rhombohedral SnSi<sub>5</sub>C<sub>6</sub> (R3), -3% uniaxial strain along [0001] | r2SCAN+rVV10 | hole mass (harmonic mean over directions) 0.703 m_e
rhombohedral YAgSe<sub>2</sub> (R-3m) | r²SCAN (remark: doubtful) | hole mass (harmonic mean over directions) 0.328 m_e
C13H6Se12 (P-1) | TM | hole mass (harmonic mean over directions) 0.910 m_e
trigonal NaCuCdS<sub>2</sub> (P3m1), at 1.5 GPa | r²SCAN (remark: doubtful) | hole mass (harmonic mean over directions) 0.352 m_e